## monoclinic HfO2, Rh at the Hf position, charge +2, spin 3/2, about C1 symmetry, nucleus: Hf with 7 O at 2.02 to 2.27 Å, 3.88 Å from the atom with the most spin
HSE06 results
remark: hardly checked against measurements for such a metal; a lower, rearranged state exists; the isotropic part lacks core polarization
principal component of A(¹⁷⁷Hf) with the smallest absolute value: -5.52 MHz
¹⁷⁷Hf principal hyperfine coupling constant (middle by magnitude): -5.56 MHz
principal component of A(¹⁷⁷Hf) with the largest absolute value: -6.12 MHz

## zircon-type HfSiO4, Si on the Hf site paired with Si on the Hf site, charge +1, spin 1/2, about C1 symmetry, nucleus: Hf with 8 O at 1.98 to 2.35 Å, 2.35 Å from the atom with the most spin
HSE06 results
remark: the isotropic part lacks core polarization
principal component of A(¹⁷⁷Hf) with the smallest absolute value: -11.3 MHz
¹⁷⁷Hf principal hyperfine coupling constant (middle by magnitude): -11.7 MHz
principal component of A(¹⁷⁷Hf) with the largest absolute value: -12.9 MHz

## ordered Hf0.5Zr0.5O2 in No. 7, La at the Zr position paired with W at the Hf position, polar orthorhombic phase, Hf and Zr in alternate (001) planes, charge -1, spin 1, about C1 symmetry, nucleus: Hf with 7 O at 2.05 to 2.24 Å, 3.5 Å from the atom with the most spin
HSE06 results
remark: hardly checked against measurements for such a metal; the isotropic part lacks core polarization
principal component of A(¹⁷⁷Hf) with the smallest absolute value: 5.23 MHz
¹⁷⁷Hf principal hyperfine coupling constant (middle by magnitude): 5.46 MHz
principal component of A(¹⁷⁷Hf) with the largest absolute value: 6.30 MHz